crystal & symmetry & system & functional & result & measured \\
\hline
ordered SrIn₀.₅Al₁.₅ & Cm & - & r2SCAN & elastic shear modulus 34 GPa; modulus of elasticity in tension 81 GPa & - \\
Al₁₀Ge₂O₁₉ & Cmc2₁ & - & r2SCAN & elastic shear modulus 77 GPa; modulus of elasticity in tension 200 GPa & - \\
Hf₄ZrN₄ & I4/m & - & r2SCAN & net magnetic moment μ 0.00 μB/atom & - \\
K₂(N₃)Br & R3̄m & (101̄4) surface plane & r2SCAN & VBM depth below vacuum 5.50 eV & - \\
Pr₂GeAs & Cmcm & - & r2SCAN & elastic shear modulus 44 GPa; modulus of elasticity in tension 109 GPa & - \\
Hf₃C₂ & Fddd & - & r2SCAN & mass per unit volume 12.45 g/cc; energy relative to the most stable decomposition products -13 meV atom⁻¹; cohesive energy 7.79 eV per atom; D(EF) 0.27 per eV per atom & - \\
cubic La₂O₃ & Ia3̄ & - & r²SCAN+rVV10 & net magnetic moment μ 0.00 μB/atom & - \\
La₆Mg₂₂Al & Fm3̄m & - & r2SCAN & mass per unit volume 3.03 g/cc; energy relative to the most stable decomposition products 49 meV atom⁻¹; cohesive energy 2.34 eV per atom; D(EF) 0.84 per eV per atom & - \\
LiNbO2 & P63/mmc & start: r²SCAN & G₀W₀@r²SCAN & energy difference between the lowest direct and fundamental quasiparticle gaps (G₀W₀, r²SCAN starting point) 0.00 eV & - \\
La3MoSi6O18 & P3 & - & HSE06 & calculated band gap 3.70 eV & - \\
ordered Sr₀.₂₅Ca₀.₇₅Si & Pmm2 & - & r2SCAN & mass per unit volume 2.69 g/cc; energy relative to the most stable decomposition products 10 meV atom⁻¹; cohesive energy 3.93 eV per atom; D(EF) 0.36 per eV per atom & - \\
Sc₃SiTe₂ & C2/m & (1 3 1) surface plane & r2SCAN & γ_surf 0.57 J/m^2 & - \\
colquiriite-type LiCaGaF₆ & - & - & r²SCAN+U, scaled to measurement & r²SCAN+U emission energy Eem of Mn²⁺ 2.36 eV & - \\
1T-HfSe2 & P-3m1 & - & an optimally tuned hybrid with spin-orbit coupling & calculated band gap 1.23 eV & band gap 1.1 eV \\
anti-ThCr2Si2-type La₂BiO₂ & - & (1 0 1) surface plane & r2SCAN & E_vac − EF 3.57 eV & - \\
RhZn8GaSi6Sb16 & I-4 & no spin & HSEsol & average volume per atom 26.8 Å^3/atom & - \\
Hf2MoC3 & P-3m1 & neutral C vacancy, C-rich & r2SCAN & formation energy 0.13 eV & - \\
Sc₆CoCu₅ & Immm & - & r2SCAN & net magnetic moment μ 0.00 μB/atom & - \\
Zn₃(BO₃)₂ & P1̄ & - & r2SCAN & bulk modulus B 84 GPa & - \\
SD-Li₂PO₂N & - & - & HSE06 & calculated band gap 7.65 eV & - \\
Na₂CdSiO₄ & Pc & - & HSE06 & calculated minimum vertical gap between the valence and conduction bands 4.27 eV; calculated band-gap energy (incl. SOC) 4.18 eV & - \\
ordered CdTe₀.₂S₀.₈ & I4̄ & (1 2 0) surface plane & r2SCAN & γ_surf 0.40 J/m^2 & - \\
Ag₂SnSe₂S & Cmc2₁ & - & r²SCAN+rVV10 & flatness of the Wulff polyhedron 1.423; area fraction of the dominant facet family in the Wulff shape 39 %; average surface energy γ_avg of the Wulff particle 0.35 J/m^2 & - \\
G-phase Mg₆Ni₁₆Ge₇ & - & (1 1 1) surface plane, NM calculation & r2SCAN & γ_surf 1.59 J/m^2 & - \\